Calculated properties

Co3Fe2 [R-3m], (10-11) surface plane, film 8.5 angstroms in thickness / GGA-PBEsol (remark: not the ground state) / average nearest-neighbor distance 2.397 Å / z_max − z_min of the slab's atomic positions 7.882 Å / minimum interatomic distance 2.354 Å
NiCoRu [Pmm2], (010) surface plane, film 12.5 angstroms in thickness / vdW-DF-cx (remark: doubtful: it includes the strain energy of another functional's geometry) / surface energy per unit area 3.29 J m⁻²
Y3GeTe2 [C2/m], chlorine dopant on a tellurium site (site 1 of 3), on 1 of 12 sublattice sites / r²SCAN / ΔE_sub 0.18 eV
NiTiSrAs2 [I-4m2], (100) surface plane, film 5.9 angstroms in thickness / HSEsol (remark: doubtful: it includes the strain energy of another functional's geometry) / surface energy per unit area 1.36 J m⁻²